Simulation summary

Calculations on an O atom (bonded to 2 Ga and 1 Zn; 3.69 Å from the defect) at interstitial H (charge +1; as a hydroxyl; nearest metals Ga at 2.5 Å, Ga at 2.5 Å, Zn at 2.9 Å, In at 3.0 Å and In at 3.9 Å) in amorphous In-Ga-Zn-O (In:Ga:Zn = 1:2:1) with r2SCAN meta-GGA (remark: such values missed their lab check; a learned potential made the glass) yield a quadrupole coupling C_Q of ¹⁷O of 5.15 MHz and a field-gradient asymmetry η of 0.39.

Calculations on an O atom (bonded to 3 Ga; 2.09 Å from the defect) at an O vacancy holding two H (charge 0; as two H on metals; the missing O was bonded to 3 Ga; nearest metals Ga at 1.7 Å, Ga at 1.9 Å, Ga at 2.0 Å, Ga at 3.2 Å and Zn at 3.2 Å) in amorphous Ga-Zn mixed oxide with a molar Ga-to-Zn ratio of 5:1 with HSE06 on r²SCAN geometries (remark: such values missed their lab check; a learned potential made the glass; includes a lasting rearrangement of the glass) yield a quadrupole coupling C_Q of ¹⁷O of 3.37 MHz.

With HSE06 on r²SCAN geometries, we obtain for an O atom (bonded to 4 In; 2.60 Å from the defect) at an O vacancy (charge 0; the missing O was bonded to 3 In; nearest metals In at 1.6 Å, In at 2.0 Å, In at 2.4 Å, Zn at 3.1 Å and In at 3.5 Å) in amorphous In-Zn oxide (In:Zn = 2:1) (remark: such values missed their lab check; a learned potential made the glass) a quadrupole coupling C_Q of ¹⁷O of -1.83 MHz.

With LAK on r²SCAN geometries, we obtain for an O atom (bonded to 2 Ga and 1 Zn; 3.99 Å from the defect) at interstitial H (charge -1; as H on metal; nearest metals Zn at 1.6 Å, Zn at 1.6 Å, Ga at 2.7 Å, Ga at 3.0 Å and Ga at 3.4 Å) in amorphous Ga-Zn mixed oxide with a molar Ga-to-Zn ratio of 1:1 (remark: such values missed their lab check; a learned potential made the glass; usually not the lowest form at this charge; includes a lasting rearrangement of the glass) a quadrupole coupling C_Q of ¹⁷O of 4.72 MHz.

With LAK on r²SCAN geometries, we obtain for an O atom (bonded to 2 In and 2 Zn; 3.00 Å from the defect) at an O vacancy holding two H (charge +2; as one H on metal and a hydroxyl; the missing O was bonded to 3 In and 1 Zn; nearest metals Zn at 1.8 Å, In at 2.2 Å, In at 2.3 Å, In at 2.8 Å and In at 3.0 Å) in amorphous In-Zn mixed oxide with a molar In-to-Zn ratio of 1:1 (remark: such values missed their lab check; a learned potential made the glass) a quadrupole coupling C_Q of ¹⁷O of 1.38 MHz.

Calculations on an O atom (bonded to 3 Ga; 3.64 Å from the defect) at an O vacancy with one H 4.1 Å away (charge +1; as H on metal; the missing O was bonded to 3 Ga; the metals nearest to the vacant site are Ga at 2.2 Å, Ga at 2.6 Å, Ga at 2.9 Å, Ga at 3.1 Å and Ga at 3.1 Å) in amorphous In-Ga mixed oxide with a molar In-to-Ga ratio of 1:5 with HSE06 on r²SCAN geometries (remark: such values missed their lab check; a learned potential made the glass) yield a quadrupole coupling C_Q of ¹⁷O of 6.00 MHz.

Calculations on an O atom (bonded to 2 Ga and 2 Zn at 1.88 to 2.14 Å) in amorphous Ga-Zn mixed oxide with a molar Ga-to-Zn ratio of 2:1 (quenched sample no. 6, free of defects) with LAK on r²SCAN geometries (remark: such values missed their lab check; a learned potential made the glass) yield a quadrupole coupling C_Q of ¹⁷O of -3.80 MHz.

Calculations on an O atom (bonded to 1 In and 2 Ga; 3.11 Å from the defect) at interstitial H (charge -1; as H on metal; nearest metals Ga at 1.7 Å, Ga at 1.9 Å, Ga at 2.8 Å, Ga at 2.9 Å and In at 3.3 Å) in amorphous In-Ga-Zn-O (In:Ga:Zn = 3:2:1) with HSE06 on r²SCAN geometries (remark: such values missed their lab check; a learned potential made the glass; usually not the lowest form at this charge) yield a quadrupole coupling C_Q of ¹⁷O of 5.79 MHz.

With LAK on r²SCAN geometries, we obtain for an O atom (neighbours Ga at 1.88 Å (which has 4 O), Zn at 1.99 Å (4 O), Zn at 2.08 Å (5 O), Zn at 2.20 Å (4 O); 2.79 Å from the defect) at an O vacancy (charge 0; the missing O was bonded to 2 In and 2 Zn; nearest metals Zn at 1.4 Å, In at 1.8 Å, Zn at 2.3 Å, In at 3.1 Å and Zn at 3.2 Å) in amorphous In-Ga-Zn oxide (In:Ga:Zn = 1:3:2) (remark: such values missed their lab check; a learned potential made the glass) a quadrupole coupling C_Q of ¹⁷O of 3.57 MHz and a field-gradient asymmetry η of 0.60.

With LAK on r²SCAN geometries, we obtain for an O atom (neighbours Zn at 1.90 Å (which has 4 O), Zn at 2.02 Å (4 O), Zn at 2.04 Å (4 O), In at 2.07 Å (5 O); 2.38 Å from the defect) at an O vacancy (charge +2; the missing O was bonded to 2 In and 2 Zn; nearest metals Zn at 2.3 Å, Zn at 2.4 Å, In at 2.5 Å, In at 2.6 Å and Zn at 2.9 Å) in amorphous In-Zn mixed oxide with a molar In-to-Zn ratio of 1:3 (remark: such values missed their lab check; a learned potential made the glass) a quadrupole coupling C_Q of ¹⁷O of -1.91 MHz and a field-gradient asymmetry η of 0.51.

With LAK on r²SCAN geometries, we obtain for an O atom (bonded to 1 Ga and 3 Zn at 1.83 to 2.39 Å) in amorphous In-Ga-Zn-O (In:Ga:Zn = 1:1:4) (quenched sample no. 5, free of defects) (remark: such values missed their lab check; a learned potential made the glass; the sign means little, as η is near 1) a quadrupole coupling C_Q of ¹⁷O of -3.38 MHz.

Calculations on an O atom (bonded to 1 In and 3 Ga at 1.95 to 2.33 Å) in amorphous In-Ga oxide (In:Ga = 1:1) (defect-free, quenched sample 5) with r²SCAN with semicore states (remark: such values missed their lab check; a learned potential made the glass) yield a quadrupole coupling C_Q of ¹⁷O of 2.72 MHz.

With HSE06 on r²SCAN geometries, we obtain for an O atom (bonded to 1 In and 2 Ga; 2.72 Å from the defect) at interstitial H (charge -1; as H on metal; nearest metals In at 1.7 Å, In at 3.0 Å, Ga at 3.1 Å, Ga at 3.3 Å and Ga at 3.6 Å) in amorphous In-Ga-Zn-O (In:Ga:Zn = 2:3:1) (remark: such values missed their lab check; a learned potential made the glass; usually not the lowest form at this charge) a quadrupole coupling C_Q of ¹⁷O of 5.83 MHz.

Calculations on an O atom (bonded to 1 Ga and 2 Zn; 3.26 Å from the defect) at an O vacancy holding two H (charge 0; as two H on metals; the missing O was bonded to 4 Zn; nearest metals Zn at 1.8 Å, Zn at 2.1 Å, Zn at 2.4 Å, Zn at 2.8 Å and Ga at 3.4 Å) in amorphous In-Ga-Zn-O (In:Ga:Zn = 1:3:6) with HSE06 on r²SCAN geometries (remark: such values missed their lab check; a learned potential made the glass) yield a quadrupole coupling C_Q of ¹⁷O of 5.21 MHz.

With HSE06 on r²SCAN geometries, we obtain for an O atom (bonded to 3 In; 1.74 Å from the defect) at interstitial H (charge -1; as a hydroxyl; nearest metals In at 2.3 Å, Zn at 2.4 Å, In at 2.5 Å, In at 2.7 Å and In at 2.9 Å) in amorphous In-Ga-Zn oxide (In:Ga:Zn = 10:1:1) (remark: such values missed their lab check; a learned potential made the glass; it may ionize in a larger cell; metals trap two of the electrons, and in HSE06 such forms are almost never as stable as charge +1; includes a lasting rearrangement of the glass) a quadrupole coupling C_Q of ¹⁷O of 4.94 MHz.

With r²SCAN with semicore states, we obtain for an O atom (bonded to 1 In and 3 Zn at 1.96 to 2.15 Å) in amorphous In-Ga-Zn-O (In:Ga:Zn = 5:1:6) (quenched sample no. 6, free of defects) (remark: such values missed their lab check; a learned potential made the glass) a quadrupole coupling C_Q of ¹⁷O of -2.24 MHz.

Calculations on an O atom (neighbours Zn at 1.91 Å (which has 4 O), Zn at 1.94 Å (4 O), Zn at 2.00 Å (4 O), Zn at 2.01 Å (3 O); 2.55 Å from the defect) at interstitial H (charge -1; as H on metal; nearest metals Zn at 1.7 Å, Zn at 1.8 Å, Zn at 2.2 Å, Zn at 2.7 Å and Zn at 2.7 Å) in amorphous In-Zn mixed oxide with a molar In-to-Zn ratio of 1:5 with r2SCAN meta-GGA (remark: such values missed their lab check; a learned potential made the glass; usually not the lowest form at this charge) yield a quadrupole coupling C_Q of ¹⁷O of -2.62 MHz and a field-gradient asymmetry η of 0.20.

Calculations on an O atom (bonded to 1 In, 1 Ga and 1 Zn at 1.82 to 2.20 Å) in amorphous InGaZnO4 (cooled at 3 K/ps) (defect-free, quenched sample 6) with LAK on r²SCAN geometries (remark: such values missed their lab check; a learned potential made the glass) yield a quadrupole coupling C_Q of ¹⁷O of -2.54 MHz.

Calculations on an O atom (bonded to 2 Ga and 1 Zn; 3.06 Å from the defect) at an O vacancy (charge +2; the missing O was bonded to 1 In, 2 Ga and 1 Zn; nearest metals In at 2.4 Å, Ga at 2.5 Å, Zn at 2.7 Å, Ga at 2.8 Å and Zn at 3.2 Å) in amorphous In-Ga-Zn-O (In:Ga:Zn = 1:4:1) with HSE06 on r²SCAN geometries (remark: such values missed their lab check; a learned potential made the glass; includes a lasting rearrangement of the glass) yield a quadrupole coupling C_Q of ¹⁷O of 5.48 MHz.

Calculations on an O atom (bonded to 3 Ga at 1.79 to 1.98 Å) in Ga2O3 with an amorphous structure (quenched sample no. 6, free of defects) with r²SCAN with semicore states (remark: such values missed their lab check; a learned potential made the glass) yield a quadrupole coupling C_Q of ¹⁷O of 5.10 MHz.

Calculations on an O atom (bonded to 2 In and 2 Zn; 3.94 Å from the defect) at interstitial H (charge -1; as a hydroxyl; nearest metals Zn at 2.5 Å, Zn at 2.6 Å, Zn at 2.6 Å, In at 2.7 Å and In at 2.7 Å) in amorphous In-Zn mixed oxide with a molar In-to-Zn ratio of 1:2 with r2SCAN meta-GGA (remark: such values missed their lab check; a learned potential made the glass; it may ionize in a larger cell; metals trap two of the electrons, and in HSE06 such forms are almost never as stable as charge +1; includes a lasting rearrangement of the glass) yield a quadrupole coupling C_Q of ¹⁷O of -1.11 MHz and a field-gradient asymmetry η of 0.87.

Calculations on an O atom (bonded to 1 In and 2 Ga; 3.32 Å from the defect) at interstitial H (charge -1; as a hydroxyl; nearest metals In at 2.4 Å, In at 2.5 Å, In at 2.5 Å, In at 2.9 Å and Ga at 3.2 Å) in amorphous In-Ga oxide (In:Ga = 2:1) with LAK on r²SCAN geometries (remark: such values missed their lab check; a learned potential made the glass; it may ionize in a larger cell; metals trap two of the electrons, and in HSE06 such forms are almost never as stable as charge +1; includes a lasting rearrangement of the glass) yield a quadrupole coupling C_Q of ¹⁷O of 5.18 MHz.

Calculations on an O atom (bonded to 1 In, 1 Ga and 2 Zn; 3.64 Å from the defect) at an O vacancy holding one H (charge -1; as H on metal; the missing O was bonded to 1 In and 3 Zn; nearest metals Zn at 2.0 Å, Zn at 2.2 Å, In at 2.2 Å, Zn at 2.4 Å and Zn at 3.2 Å) in amorphous In-Ga-Zn-O (In:Ga:Zn = 2:1:3) with r2SCAN meta-GGA (remark: such values missed their lab check; a learned potential made the glass; it may ionize in a larger cell; metals trap two of the electrons, and in HSE06 such forms are almost never as stable as charge +1) yield a quadrupole coupling C_Q of ¹⁷O of -2.36 MHz and a field-gradient asymmetry η of 0.27.

With HSE06 on r²SCAN geometries, we obtain for an O atom (bonded to 2 In and 1 Ga; 2.65 Å from the defect) at an O vacancy holding one H (charge -1; as H on metal; the missing O was bonded to 1 In and 3 Ga; nearest metals Ga at 1.4 Å, Ga at 2.0 Å, Ga at 2.3 Å, In at 3.1 Å and Ga at 3.3 Å) in amorphous In-Ga oxide (In:Ga = 1:2) (remark: such values missed their lab check; a learned potential made the glass; metals trap two of the electrons, and in HSE06 such forms are almost never as stable as charge +1) a quadrupole coupling C_Q of ¹⁷O of -4.14 MHz.

With HSE06 on r²SCAN geometries, we obtain for an O atom (bonded to 4 In; 2.72 Å from the defect) at an O vacancy holding two H (charge 0; as two H on metals; the missing O was bonded to 3 In; nearest metals In at 1.8 Å, In at 2.3 Å, In at 2.4 Å, In at 3.1 Å and In at 3.3 Å) in amorphous In-Zn oxide (In:Zn = 5:1) (remark: such values missed their lab check; a learned potential made the glass; the sign means little, as η is near 1) a quadrupole coupling C_Q of ¹⁷O of 2.45 MHz.

With LAK on r²SCAN geometries, we obtain for an O atom (bonded to 1 In and 2 Ga; 3.82 Å from the defect) at interstitial H (charge +1; as a hydroxyl; nearest metals Ga at 2.5 Å, Ga at 2.5 Å, Zn at 2.6 Å, In at 2.7 Å and In at 2.7 Å) in amorphous In-Ga-Zn-O (In:Ga:Zn = 2:1:2) (remark: such values missed their lab check; a learned potential made the glass; includes a lasting rearrangement of the glass) a quadrupole coupling C_Q of ¹⁷O of 4.88 MHz.

With r²SCAN with semicore states, we obtain for an O atom (bonded to 3 In at 2.00 to 2.07 Å) in amorphous In-Ga-Zn-O (In:Ga:Zn = 3:1:1) (quenched sample no. 7, free of defects) (remark: such values missed their lab check; a learned potential made the glass) a quadrupole coupling C_Q of ¹⁷O of 5.25 MHz.

Calculations on an O atom (bonded to 1 Ga and 3 Zn; 3.20 Å from the defect) at interstitial H (charge -1; as H on metal; nearest metals Zn at 1.6 Å, Zn at 1.7 Å, Ga at 2.7 Å, Zn at 3.0 Å and Ga at 3.5 Å) in amorphous Ga-Zn mixed oxide with a molar Ga-to-Zn ratio of 1:2 with r2SCAN meta-GGA (remark: such values missed their lab check; a learned potential made the glass; usually not the lowest form at this charge; includes a lasting rearrangement of the glass) yield a quadrupole coupling C_Q of ¹⁷O of 2.68 MHz and a field-gradient asymmetry η of 0.84.

Calculations on an O atom (bonded to 2 Ga and 1 Zn; 2.85 Å from the defect) (the higher in coupling of 2 such) at interstitial H (charge -1; as a hydroxyl; nearest metals Zn at 2.5 Å, Ga at 2.5 Å, Zn at 2.6 Å, Ga at 2.7 Å and Zn at 2.8 Å) in amorphous In-Ga-Zn-O (In:Ga:Zn = 1:1:2) with r2SCAN meta-GGA (remark: such values missed their lab check; a learned potential made the glass; metals trap two of the electrons, and in HSE06 such forms are almost never as stable as charge +1; includes a lasting rearrangement of the glass) yield a quadrupole coupling C_Q of ¹⁷O of 5.99 MHz and a field-gradient asymmetry η of 0.18.

With LAK on r²SCAN geometries, we obtain for an O atom (bonded to 1 Ga and 3 Zn; 2.59 Å from the defect) at an O vacancy holding one H (charge -1; as H on metal; the missing O was bonded to 4 Zn; nearest metals Zn at 1.6 Å, Zn at 1.7 Å, Zn at 1.7 Å, Zn at 2.2 Å and Zn at 3.5 Å) in amorphous Ga-Zn oxide (Ga:Zn = 1:5) (remark: such values missed their lab check; a learned potential made the glass; metals trap two of the electrons, and in HSE06 such forms are almost never as stable as charge +1) a quadrupole coupling C_Q of ¹⁷O of -2.93 MHz.

With r²SCAN with semicore states, we obtain for an O atom (bonded to 4 In at 2.09 to 2.41 Å) in amorphous In-Ga-Zn-O (In:Ga:Zn = 4:1:1) (quenched sample no. 6, free of defects) (remark: such values missed their lab check; a learned potential made the glass) a quadrupole coupling C_Q of ¹⁷O of -2.42 MHz.

Calculations on an O atom (neighbours Ga at 1.81 Å (which has 4 O), In at 2.10 Å (6 O), In at 2.27 Å (5 O); 3.37 Å from the defect) at an O vacancy (charge 0; the missing O was bonded to 4 In; nearest metals In at 1.8 Å, In at 1.9 Å, In at 1.9 Å, In at 3.6 Å and In at 3.7 Å) in amorphous In-Ga-Zn oxide (In:Ga:Zn = 5:1:3) with LAK on r²SCAN geometries (remark: such values missed their lab check; a learned potential made the glass) yield a quadrupole coupling C_Q of ¹⁷O of 5.31 MHz and a field-gradient asymmetry η of 0.59.